First-principles data

Co diffusion along the Σ27 (115)[1-10] symmetric tilt grain boundary in fcc Cu; RPBE (remark: the same calculation in r2SCAN missed its lab check); energy of substitutional Co relative to the lowest-energy Co configuration there: 0.00 eV; ΔE(Co_Cu–V_Cu) vs. the lowest-energy Co configuration there: 0.73 eV; interstitial or interstitialcy Co defect energy, with the most stable Co state there as zero: 1.27 eV